(2×1)-reconstructed Si0.5Ge0.5(100) surface with each dimer atom terminated by one hydrogen atom, etch step (*Ge)(*GeH)(*Si)Si(OH) + H2O(g) + H2O(g) → (*Ge)(*GeH)Si(OH)2 + *SiH + H2O(g) (H2O breaking the Si-Si back bond, with a second H2O as the proton's relay), reactant geometry at Si: r(Si–O) = 1.66, r(Si–Si) = 2.36, r(Si–Ge) = 2.41 and 2.47 Å, scissile bond 2.36 Å, A_cell = 1.22 nm² / rev-vdW-DF2//r2SCAN+rVV10 (remark: r2SCAN+rVV10 missed its lab check on barriers; one random arrangement of the alloy) / Ea (from the adsorbed state): 1.47 eV / TS energy relative to isolated reactants: 0.57 eV / E(TS) − E(adsorbed products): 1.36 eV
monoclinic HfO2 (P21/c), Re on Hf's site, net spin 1 μB at charge -2 and 0 μB at charge -3, in a metastable form at charge -2 / HISS (remark: one charge is never the lowest (negative U); this method missed its lab check) / (-3/-2) level relative to the valence band maximum: 5.67 eV / (-3/-2) level's depth below the conduction band minimum: 0.91 eV
GaN (P63mc), As on Ga's site at the I1 stacking fault on (0001), charge 0 / r2SCAN meta-GGA (remark: not checked against measurements) / E_seg at the site nearest the fault plane, negative for binding: -0.072 eV / Δγ per 1% of sites (dilute random solution estimate): -0.8 mJ/m²
isolated neutral Ir–Hg diatomic system, zero of energy at infinitely separated atoms, lowest electronic state obtained / scalar-relativistic r2SCAN (remark: not checked against measurements; lacks spin-orbit coupling, which matters here) / interaction potential at an internuclear distance of 1.2 Å: 143.3 eV / interaction potential at an internuclear distance of 1.3 Å: 93.18 eV / interaction potential at an internuclear distance of 1.4 Å: 60.58 eV / interaction potential at an internuclear distance of 1.5 Å: 39.37 eV / interaction potential at an internuclear distance of 1.6 Å: 25.52 eV / interaction potential at an internuclear distance of 1.8 Å: 10.17 eV